Al(C2H5)2(acac) adsorbed on Al/Ru-terminated RuAl(110), acac: acetylacetonate
functional: rev-vdW-DF2
remark: this method missed its lab check on binding energies
adsorption Gibbs free energy ΔG$_{ads}$(T, p) at T = 200 °C and p = 10 Pa, harmonic approximation: -0.91 eV
adsorption Gibbs free energy ΔG$_{ads}$(T, p) at T = 300 °C and p = 10 Pa, harmonic approximation: -0.56 eV
adsorption Gibbs free energy ΔG$_{ads}$(T, p) at T = 400 °C and p = 10 Pa, harmonic approximation: -0.22 eV

gas-phase abstraction W((CH3)3CN)2(N(CH3)2)2 + H → W((CH3)3CN)2(CH3NCH2)(N(CH3)2) + H2
functional: ωB97X-D3(BJ)
Δ$_r$S(298 K, 1 bar): 34.9 J/(mol K)
ZPE correction to ΔH$_{rxn}$: -11.8 kJ/mol

4H-silicon carbide, C-S pair (C$_\text{Si}$–S$_\text{C}$), 4H polytype, charge +1, spin 1/2, on the hexagonal site of C and the quasi-cubic site of Si, about Cs symmetry, nucleus: Si with 4 C at 1.87 to 1.95 Å, 3.06 Å from the atom with the most spin, mean of 2 alike
functional: hybrid DFT (HSE06)
remark: the isotropic part lacks core polarization
Si-29 contact hyperfine constant: -19.1 MHz
²⁹Si anisotropic hyperfine parameter b (with A∥ = a + 2b): -1.77 MHz

amorphous La2O3, reaction La-O + H2 → La-H + H-O of one molecule with one La-O bond, lowest found in a search over such bonds
functional: PBE0-D3(BJ) on r2SCAN+rVV10 geometries
remark: the same calculation in r2SCAN+rVV10 missed its lab check on reaction energies; a learned potential made the glass; the search is unsure in glasses with a metal; the attacked bond doesn't fully break
reaction energy ΔE referenced to the isolated molecule and the bare glass, negative if favorable: -1.05 eV

hydroxyl-covered (0001) face of alpha-Al$_2$O$_3$ with 15.3 bridged OH groups/nm², band of the Al-O stretch of OH bonded to two Al (mixed with the bend of OH bonded to two Al; one mode per cell) at the reacting site before the step O-H* + (O)2MoF4* → (O)3MoF3* + HF (earlier: MoF6 binds at O-H and loses F as HF, then the grafted group loses F as HF to another O-H), 1.4 nm² cell
functional: DFT (PBEsol)
mean bond distance of the stretching bonds: 1.811 Å

amorphous indium gallium zinc oxide with an atomic ratio of In:Ga:Zn = 1:4:1, In atom (bonded to 5 O; 2.59 Å from the defect) at interstitial H (charge +1; as a hydroxyl; nearest metals Ga at 2.4 Å, Ga at 2.6 Å, In at 2.6 Å, Zn at 2.8 Å and In at 3.3 Å)
functional: LAK on r2SCAN geometries
remark: such values missed their lab check, which had only other elements; a learned potential made the glass; includes a lasting rearrangement of the glass
quadrupole coupling constant C_Q of ¹¹⁵In: 242 MHz

amorphous gallium zinc oxide with an atomic Ga:Zn ratio of 1:1, Ga atom (bonded to 4 O; 3.77 Å from the defect) at an O vacancy (charge +2; the missing O was bonded to 2 Ga and 2 Zn; nearest metals Ga at 1.8 Å, Ga at 2.0 Å, Zn at 2.1 Å, Zn at 2.6 Å and Zn at 3.4 Å)
functional: DFT (r2SCAN)
remark: such values missed their lab check; a learned potential made the glass
⁷¹Ga C_Q: 15.0 MHz
electric field gradient asymmetry parameter: 0.77

clean, distorted cubic TaN(100) surface, surface Ta atom (bonded to 5 N, and to Cl and W of the adsorbate; 0.4 Å below the adsorbate-free surface's top heavy atom; one of 2 alike) beside intact adsorbed WCl5, coverage 0.65 per nm²
functional: RPBE ΔSCF on r2SCAN+rVV10 geometries
remark: its lab check passed, but had no case like this; the thin slab distorts; the surface is metastable, as it has a lower form; the slab is probably too thin, so it may be 0.4 eV off
Ta 4f7/2 chemical shift referenced to the substrate's own Ta 4f7/2 line: -0.02 eV

amorphous indium gallium zinc oxide with an atomic ratio of In:Ga:Zn = 1:2:1, O atom (bonded to 1 In, 1 Ga and 1 Zn; 2.64 Å from the defect) at an O vacancy holding one H (charge +1; as H on metal; the missing O was bonded to 1 In and 2 Ga; nearest metals Ga at 1.9 Å, In at 2.1 Å, Ga at 2.4 Å, Zn at 2.8 Å and In at 3.6 Å)
functional: HSE06 on r2SCAN geometries
remark: such values missed their lab check; a learned potential made the glass
¹⁷O quadrupole coupling C_Q (eQV_zz/h): 2.62 MHz

gaseous AsMe2(OiPr), name: isopropoxydimethylarsine
functional: CCSD(T)//ωB97X-D3(BJ)
remark: not checked against measurements; the ion is at best metastable
EA (adiabatic): -0.64 eV
anion VDE: 0.89 eV

Fe(C$_3$H$_2$O$_4$)$_3$³⁻ (aq), octahedral, sextet, ligand bound by 6 carboxyl O; ligand, in any protonation state: malonate
functional: ωB97M-V/SMD//B3LYP-D4 with 12 explicit outer waters
total outer-water charge (IAO): -0.75 e

amorphous indium gallium zinc oxide with an atomic ratio of In:Ga:Zn = 2:1:3, O atom (bonded to 2 In and 2 Zn; 2.54 Å from the defect) at interstitial H (charge -1; as H on metal; nearest metals In at 1.9 Å, In at 2.5 Å, In at 2.5 Å, Zn at 2.5 Å and Ga at 2.7 Å)
functional: HSE06 on r2SCAN geometries
remark: such values missed their lab check; a learned potential made the glass; usually not the lowest form at this charge
¹⁷O quadrupole coupling C_Q (eQV_zz/h): 2.06 MHz

homogeneous gas-phase protolytic reaction between AlF$_3$ and CH$_3$CH$_2$OH producing Al(CH$_3$CH$_2$O)F$_2$ and HF
functional: r2SCAN-D4//ωB97X-D3(BJ)
enthalpy of reaction at 298 K: 41.2 kJ/mol

6-layer stack of BN in Ab Bc Ca Ab Ca Ab stacking, sites lettered from the bottom, anions in capitals
functional: HSE06 on r2SCAN+rVV10 geometries
remark: not checked against measurements
layer-projected weight of the conduction band minimum (CBM) on layer 5 from the bottom: 12 %
layer-projected weight of the conduction band minimum (CBM) on layer 6 from the bottom: 3 %

β-gallium oxide, Bi-for-Ga substitution, charge +1, spin 1/2, on the Ga site with 6 O at a mean 2.00 Å, about Cs symmetry, nucleus: Ga with 6 O at 1.91 to 2.12 Å, 3.16 Å from the atom with the most spin, mean of 2 alike
functional: hybrid DFT (HSE06)
⁶⁹Ga quadrupole coupling constant: 4.60 MHz
asymmetry parameter η: 0.63
spin density integrated over the atom's Voronoi cell: -0.001 electrons
net s-electron spin within the atom's projector augmented-wave sphere: -0.001 electrons
integrated p spin density inside the atomic PAW sphere: -0.001 electrons
atomic d spin population ρ$_d$ (PAW sphere): 0.001 electrons

gas-phase dissociation Te(tBu)Cl → Te(tBu) + Cl
functional: CCSD(T)//ωB97X-D3(BJ)
remark: not checked against measurements
energy required to break the bond at T = 0 K: 2.70 eV

WO$_2$Cl$_2$* → WOCl$_2$* + O* on the Si-terminated tetragonal WSi$_2$(112) surface with 4.8 CH$_3$/nm² preadsorbed, 1.24 nm² cell
functional: harmonic transition-state theory on optB88-vdW//rev-vdW-DF2
remark: the same calculation in rev-vdW-DF2 missed its lab check on clean surfaces' barriers; the surface itself rearranges; the layer rearranges into a higher form than its reference, and a lower one may exist; the saddle has no imaginary mode on a rigid slab; may be too fast, as any rise to the separated fragments isn't counted
log₁₀ of the forward rate constant k$_f$ (s⁻¹) at 200 °C: 11.1
log₁₀ of the forward rate constant k$_f$ (s⁻¹) at 300 °C: 11.3
log₁₀ of the forward rate constant k$_f$ (s⁻¹) at 400 °C: 11.4

amorphous indium gallium zinc oxide with an atomic ratio of In:Ga:Zn = 2:3:1, Ga atom (bonded to 5 O; 3.44 Å from the defect) at an O vacancy with one H 2.0 Å away (charge -1; as H on metal; the missing O was bonded to 1 In and 2 Ga; the metals nearest to the vacant site are In at 1.5 Å, Ga at 2.0 Å, Ga at 2.6 Å, Zn at 3.3 Å and Ga at 3.4 Å)
functional: DFT (r2SCAN)
remark: not checked against measurements; a learned potential made the glass; it may ionize in a larger cell; metals trap two of the electrons, and in HSE06 such forms are almost never as stable as charge +1; without the cell's charged background, about 0.2 eV higher per unit of positive charge; with the core hole its sign may differ
initial-state chemical shift of the Ga 1s binding energy from its mean in the defect-free film: -0.34 eV
initial-state contribution to the Ga 1s binding energy shift, referenced to the same atom with no defect present: 0.00 eV

reaction Rh(MeCp)(chd)* → Rh(chd)* + (MeCp)* on Rh(111) precovered with 5.7 NH per nm², 1.57 nm² cell, chd: 1,3-cyclohexadiene
functional: rev-vdW-DF2
remark: this method missed its lab check on clean surfaces' barriers; the barrier may be far too high, as the path may not begin at the reactant's lowest pose; the clean surface's value is doubtful; DFT didn't follow the whole path; it binds differently on the clean surface
ΔΔE_TS (covered − clean, each vs. gas phase): 1.67 eV

amorphous InGaZnO$_4$ with a surface OH density of 6.9 nm⁻², band of the rock of CH3 bonded to Al (2 modes per cell) at the reacting site before the step O-AlMe(OiPr)* + H2O → O-Al(OH)(OiPr)* + CH4 (earlier: AlMe2(OiPr) monomer binds at O-H and loses Me as CH4), 1.2 nm² cell
functional: r2SCAN+rVV10
remark: one small patch, and a learned potential made the glass
relative contribution of the named vibration to the band: 64 %

bare Au(111), ordered monolayer of the alcohol C12H26O (R-OH → RO* + ½ H2, R = dodecyl), 5.49 molecules per nm², 2 per cell
functional: optB88-vdW on rev-vdW-DF2 geometries
remark: this kind of calculation missed its lab check; such changes were mostly too negative; noisy by about 0.05 eV; without the herringbone reconstruction
work function shift relative to the uncoated surface: -0.70 eV

Ti5Si3 (P63/mcm), Cr migration by the vacancy mechanism, on Ti's site, paired with a vacancy of Ti
functional: DFT (r2SCAN)
local magnetic moment on Cr in the most stable configuration: 0 μ_B
ΔV$_{rel}$ (ground state): -13.2 Å^3
shortest Cr-Ti distance in the lowest-energy state: 2.50 Å
shortest Cr-Si distance in the lowest-energy state: 2.53 Å

TiSi2 (Fddd), free-standing 1.24 nm thick (010) film, with a the shortest axis and c the longest, 18 atomic layers, both faces Si-terminated and cut 0.72 Å above the next Ti layer, with 4.9 N atoms/nm² adsorbed in an ordered layer on the top face
functional: DFT (r2SCAN)
remark: this method missed its lab check on elements' work functions; partly reconstructed from the ideal cut
average work function of the top and bottom surfaces: 5.09 eV

the reactant complex of the gas-phase protolysis RuF5 + HI → RuF4I + HF, quartet
functional: PW6B95-D3(BJ)//ωB97X-D3(BJ)
remark: not checked against measurements
relative enthalpy at 298 K (vs. separated reactants): -82.1 kJ/mol

Sc/P co-doped orthorhombic Pbcn HfO$_2$ with 3.12% Sc and 3.12% P on the cation sites, stress-free, one quasi-random Hf30ScPO64 cell
functional: r2SCAN+rVV10
average volume per cation: 36.01 Å^3

bilayer of GaSe-type GaInSe2 (Se-Ga-In-Se from the bottom) on ZrSe2 sliding from AbC AccA to AbC BaaB stacking, sites lettered from the bottom, anions in capitals, strained to a common lattice
functional: HSE06-D3(BJ) on r2SCAN+rVV10 geometries
remark: not checked against measurements
change in the electrostatic potential jump, upper minus lower vacuum: -66.0 mV
half the magnitude of the change in 2D out-of-plane polarization on switching: 0.292 pC/m

ditungsten carbide (W$_2$C) (P$\bar{3}$1m), vacancy-mediated Cd diffusion, on W's site, paired with a vacancy of W
functional: DFT (r2SCAN)
remark: not checked against measurements
solute–vacancy binding energy (positive = attractive): 0.47 eV

Na impurity at the Σ9 (114)[1$\bar{1}$0] symmetric tilt grain boundary in body-centered cubic Mo, one solute atom per 0.84 nm²
functional: DFT (r2SCAN)
remark: only its sign was checked against measurements
change in Griffith work of interfacial separation per solute atom (Rice-Wang, negative if embrittling), solute at the energetically preferred site on either fracture surface: -2.48 eV
change in work of separation per unit area (solute at its most stable site on either fracture surface): -0.47 J/m^2

vanadium disilicide (VSi$_2$) (P6$_2$22), freestanding 1.13-nm-thick (10$\bar{1}$0)-oriented thin film, 17 atomic layers, both faces Si-terminated and cut 0.64 Å above the next Si layer, 300 K, current along [0001]
functional: DFT (r2SCAN)
remark: not checked against measurements; magnetic here, unlike the bulk, perhaps spuriously; functionals differ widely on its moments
width-normalized ballistic conductance at ΔE$_F$ = -0.2 eV: 4.11 G₀/nm
width-normalized ballistic conductance at ΔE$_F$ = -0.1 eV: 3.47 G₀/nm
width-normalized ballistic conductance at ΔE$_F$ = +0.1 eV: 3.66 G₀/nm
width-normalized ballistic conductance at ΔE$_F$ = +0.2 eV: 4.37 G₀/nm

one S atom on defective freestanding ML 1H-WSe$_2$ (single Se vacancy in the top plane)
functional: r2SCAN+rVV10
remark: r2SCAN+rVV10 missed the one such barrier measured; bonds of the sheet break open; the atom probably desorbs more easily than it passes
penetration barrier from the upper side, relative to the initially adsorbed state: 7.20 eV
ΔE‡ for passage from below, landing-site reference: 2.39 eV

(101)-oriented alpha-cristobalite SiO$_2$ with 4.9 Q3 Si-OH surface sites per nm², band of the symmetric C-H stretch of CH2 bonded to C and N (mixed with the symmetric C-H stretch of CH3 bonded to C; one mode per cell) at the reacting site after the step O-H* + SiMe3(NEt2) → O-SiMe2(NEt2)* + CH4, 1.6 nm² cell
functional: r2SCAN+rVV10
remark: the product may have lower forms
mean bond distance of the stretching bonds: 1.095 Å
Cartesian interatomic force constant along the bond: 29.2 eV/Å²
relative contribution of the named vibration to the band: 62 %

GaN(10$\bar{1}$0) surface with every topmost Ga capped by one NH$_2$ and every topmost N by one H, Cl atom (bonded to Mo; Cl-Mo 2.56 Å) of intact adsorbed MoO2Cl2, coverage 1.01 per nm²
functional: HSE06 ΔSCF on r2SCAN+rVV10 geometries
remark: not checked against measurements
ΔBE(Cl 2p3/2) vs. Cl bonded to Mo in MoO$_2$Cl$_2$(g): -4.48 eV